## OsRhPtNi (Pmmm, #47)
r²SCAN results
cell parameter a: 3.746 Å
cell parameter along the b axis: 3.783 Å
length of lattice vector c: 3.808 Å
crystal density: 16.83 g/cm^3
average nearest-neighbor distance ⟨d<sub>NN</sub>⟩: 2.662 Å
minimum first-shell distance around Ni: 2.662 Å

## Fe<sub>3</sub>As<sub>2</sub>O<sub>8</sub> (P-1, #2), +2% biaxial strain in the (001) plane
HSE results
cell parameter a: 5.309 Å
cell parameter along the b axis: 5.515 Å
length of lattice vector c: 6.707 Å
crystal density: 4.327 g/cm^3
average nearest-neighbor distance ⟨d<sub>NN</sub>⟩: 1.756 Å
minimum first-shell distance around As: 1.669 Å